Formula & Symmetry & Case & Functional & Remark & Result & experiment \\
\hline
rhombohedral As2 Ba1 Na4 & R3̄m & - & DD-RSH-CAM & - & calculated lowest direct band-gap energy E_dir 1.137 eV & - \\
rhombohedral S1 Se4 Sn1 Zn4 & R3m & - & HSE12s & - & calculated lowest direct band-gap energy E_dir 1.288 eV; reciprocal of the direction-averaged inverse hole effective mass 0.451 m_e & - \\
monoclinic Co3 Ni1 Pd2 Pt2 & C2/m & - & PBEsol & - & net magnetization 0.98 μB/atom & - \\
rock-salt CaSe & Fm-3m & +0.5% uniaxial strain along [111] & DD-RSH-CAM & - & calculated band-gap energy 3.55 eV & unstrained CaSe (NaCl type, Fm-3m): band gap = 3.85 eV (single crystal, 2 K, indirect, X conduction band to Gamma valence band) \\
rhombohedral Hf1 Mg1 O6 Sc1 Y1 & R3 & (0001)-plane biaxial strain: -2.4% & r²SCAN & - & softest optical mode frequency at q = 0 (negative if unstable) 149.4 cm-1; ε_∞ (isotropic average) 3.980; static refractive index n(0) averaged over directions 1.995; Δn (n_e − n_o) -0.021 & - \\
AgCuSb & F-43m & -4.5% biaxial strain in the (001) plane & PET-OMAD-S (machine-learned potential) & - & strain energy 19.99 meV atom⁻¹; mean in-plane stress (negative in compression) -3.889 GPa & - \\
rhombohedral Ba1 La2 O6 Sn1 & R3 & uniaxial [0001] strain of +3% & HSE06+BSE & doubtful & binding energy of the first direct exciton 0.478 eV; n at 589 nm including e–h interaction 2.067 & - \\
tulameenite (FePt₂Cu) & - & - & HSE06 & - & formation energy from the elements -0.40 eV/atom & - \\